Calculated properties

1. a free-standing (011) film of 8 cation layers cut from polar orthorhombic (Pca21) Hf0.5Zr0.5O2, polar axis c, Hf and Zr in alternate planes, at -3% biaxial strain, with 1 × (OH⁻ added on the positive face and H⁺ added on the negative face) per 35 Å² cell: r2SCAN+rVV10 (remark: not checked against measurements; it may have no barrier to the lower form; only metastable) relaxation of the metal-layer spacing d_7,8 compared with the bulk crystal (first layer on the positive side of the polarization) -12.5 %
2. gas-phase dissociative ionization e⁻ + Ge(NMe2)2 → Ge(NMe2) + NMe2⁺ (rearranged) + 2 e⁻: ωB97M-V//ωB97X-D3(BJ) (remark: not checked against measurements) thermodynamic threshold energy at 0 K 8.63 eV
3. As2Se3 (space group C2/m), Au on As's site, on the 4i site with 3 Se neighbours at a mean 2.47 Å, in the growth that favours it most, with chemical potentials relative to the elements of -0.18 eV for Au and -0.31 eV for As: r2SCAN+rVV10 with HSE06 band edges (remark: a lower state may be missing; not checked against measurements) formation energy (charge +2, Fermi level at VBM) 0.55 eV, formation energy (charge +1, Fermi level at VBM) 0.93 eV, formation energy (charge 0, Fermi level at VBM) 1.00 eV, formation energy (charge -1, Fermi level at VBM) 1.49 eV, formation energy (charge -2, Fermi level at VBM) 1.73 eV, formation energy for E$_F$ in the middle of the band gap 0.67 eV
4. (111)-oriented CoSi$_2$ with a bare surface ending in the atomic planes Si, Co, Si, I atom (in I2Si; bonded to Si) of reacted SiI4 (split into I2Si (on Co and Si) and 2 × I (on Co and Si)), coverage 0.91 per nm²: r2SCAN ΔSCF on r2SCAN+rVV10 geometries (remark: not checked against measurements; other products may be lower) I 3d5/2 binding energy shift relative to I bonded to Si in gas-phase SiI$_4$ (work function of the adsorbate-free surface added) -1.48 eV, I 3d5/2 BE shift, initial-state part (adsorbate-free surface WF added, reference: I bonded to Si in gas-phase SiI$_4$) 0.63 eV, I 3d5/2 BE shift due to final-state effects, referenced to I bound to Si in SiI$_4$ vapor (WF of the adsorbate-free surface added to the BE) -2.11 eV